DFT results

Formula; Symmetry; Case; Functional; p-type zT_max at 600 K with κ_lat extrapolated from 300 K
Ga2 Si1 Te1; I-42d; -; derived from AMSET without the carriers' screening of phonons (r²SCAN's bands fitted to HSE06's, with spin-orbit coupling), and from the phonons' Boltzmann equation (r²SCAN); 0.267
BaZnCl4; Pnna; -; derived from AMSET without the carriers' screening of phonons (r²SCAN's bands fitted to HSE06's, with spin-orbit coupling), and from the phonons' Boltzmann equation (r²SCAN+rVV10); 0.051
orthorhombic MgSiN₂; -; -; derived from AMSET without the carriers' screening of phonons (r²SCAN's bands fitted to HSE06's, with spin-orbit coupling), and from the phonons' Boltzmann equation (r²SCAN+rVV10); 0.0129
Ac1 As1; Fm-3m; -; derived from AMSET without the carriers' screening of phonons (r²SCAN's bands fitted to HSE06's, with spin-orbit coupling), and from the phonons' Boltzmann equation (r²SCAN); 0.2368
Ge1 In2 N4 Zn1; Pc; temperature: 600, bands: hse06, carriers: holes, doping: 19; derived from AMSET without the carriers' screening of phonons (r²SCAN's bands fitted to HSE06's, with spin-orbit coupling), and from the phonons' Boltzmann equation (r²SCAN); 0.0408
Cu1 Ga5 Te8; P-42m; -; derived from AMSET without the carriers' screening of phonons (r²SCAN's bands fitted to HSE06's, with spin-orbit coupling), and from the phonons' Boltzmann equation (r²SCAN+rVV10); 0.339
Al1 Cu2 In1 O4; P-3m1; -; derived from AMSET without the carriers' screening of phonons (r²SCAN's bands fitted to HSE06's, with spin-orbit coupling), and from the phonons' Boltzmann equation (r²SCAN); 0.119
P4 Sr3; Fdd2; -; derived from AMSET without the carriers' screening of phonons (r²SCAN's bands fitted to HSE06's, with spin-orbit coupling), and from the phonons' Boltzmann equation (r²SCAN+rVV10); 0.332
Cd1 P4; P2₁/c; -; derived from AMSET without the carriers' screening of phonons (r²SCAN's bands fitted to HSE06's, with spin-orbit coupling), and from the phonons' Boltzmann equation (r²SCAN+rVV10); 0.502
K2Pd3Se4; Fddd; -; derived from AMSET without the carriers' screening of phonons (r²SCAN's bands fitted to HSE06's, with spin-orbit coupling), and from the phonons' Boltzmann equation (r²SCAN+rVV10); 0.55
Li2 S3 Sn1; Cc; -; derived from AMSET without the carriers' screening of phonons (r²SCAN's bands fitted to HSE06's, with spin-orbit coupling), and from the phonons' Boltzmann equation (r²SCAN); 0.0454
ordered In₀.₁₂₅Ga₀.₈₇₅As; F-43m; -; derived from AMSET without the carriers' screening of phonons (r²SCAN's bands fitted to HSE06's, with spin-orbit coupling), and from the phonons' Boltzmann equation (r²SCAN); 0.162
Mg3 S2 Se1; Cc; -; derived from AMSET without the carriers' screening of phonons (r²SCAN's bands fitted to HSE06's, with spin-orbit coupling), and from the phonons' Boltzmann equation (r²SCAN); 0.033
Zn2SnGeP4; I-4; -; derived from AMSET without the carriers' screening of phonons (r²SCAN's bands fitted to HSE06's, with spin-orbit coupling), and from the phonons' Boltzmann equation (r²SCAN); 0.195
In4S3; Pnnm; -; derived from AMSET without the carriers' screening of phonons (r²SCAN's bands fitted to HSE06's, with spin-orbit coupling), and from the phonons' Boltzmann equation (r²SCAN+rVV10); 0.51
N3 Sc2 Y1; P-3m1; -; derived from AMSET without the carriers' screening of phonons (r²SCAN's bands fitted to HSE06's, with spin-orbit coupling), and from the phonons' Boltzmann equation (r²SCAN); 0.088
Bi1 S3 Sc1; Pnma; temperature: 300; derived from AMSET without the carriers' screening of phonons (r²SCAN's bands fitted to HSE06's, with spin-orbit coupling), and from the phonons' Boltzmann equation (r²SCAN+rVV10); 0.17
Al2 Cu2 Se3 Te1; C2; -; derived from AMSET without the carriers' screening of phonons (r²SCAN's bands fitted to HSE06's, with spin-orbit coupling), and from the phonons' Boltzmann equation (r²SCAN); 0.279
ullmannite-type BiIrS; -; -; derived from AMSET without the carriers' screening of phonons (r²SCAN's bands fitted to HSE06's, with spin-orbit coupling), and from the phonons' Boltzmann equation (r²SCAN); 0.349
Ba1 N2 Si1; Cmce; -; derived from AMSET without the carriers' screening of phonons (r²SCAN's bands fitted to HSE06's, with spin-orbit coupling), and from the phonons' Boltzmann equation (r²SCAN); 0.057
I1 Na1 Ni1 O6; P312; -; derived from AMSET without the carriers' screening of phonons (r²SCAN's bands fitted to HSE06's, with spin-orbit coupling), and from the phonons' Boltzmann equation (r²SCAN+U); 0.0281
Al1 Ga2 N3; Cmc2₁; temperature: 600, bands: hse06, carriers: holes, doping: 19; derived from AMSET without the carriers' screening of phonons (r²SCAN's bands fitted to HSE06's, with spin-orbit coupling), and from the phonons' Boltzmann equation (r²SCAN); 0.0116
Ba2 I1 In1 O3; P4/nmm; -; derived from AMSET without the carriers' screening of phonons (r²SCAN's bands fitted to HSE06's, with spin-orbit coupling), and from the phonons' Boltzmann equation (r²SCAN+rVV10); 0.041
O3 Si1 Zr1; R-3; -; derived from AMSET without the carriers' screening of phonons (r²SCAN's bands fitted to HSE06's, with spin-orbit coupling), and from the phonons' Boltzmann equation (r²SCAN+U+rVV10); 0.0448